Computed values

- 2×1 reconstruction of the Si₀.₅Ge₀.₅ (100) surface terminated with one hydrogen per dimerized atom, HfCl4 adsorbed, supercell area of 1.22 nm²: r2SCAN+rVV10 (remark: one random arrangement of the alloy) shift in the slab cell's dipole moment caused by adsorption (positive end towards vacuum counted as positive) -0.27 e Å, adsorption-energy ZPE correction 0.01 eV, entropy of adsorption in the harmonic approximation at 250 °C and 1 bar -160 J/(mol K)
- methylated amorphous SiO2 (a model of SiOCH), with 2.8 Si-CH3 and 1.4 OH per nm², phenylphosphonic acid adsorbed, 1.45 nm² cell: r2SCAN+rVV10 (remark: one patch of a glass that a learned potential made; the slab may have a lower form) shift in the slab cell's dipole moment caused by adsorption (positive end towards vacuum counted as positive) -0.08 e Å, adsorption-energy ZPE correction 0.06 eV, entropy of adsorption in the harmonic approximation at 250 °C and 1 bar -215 J/(mol K)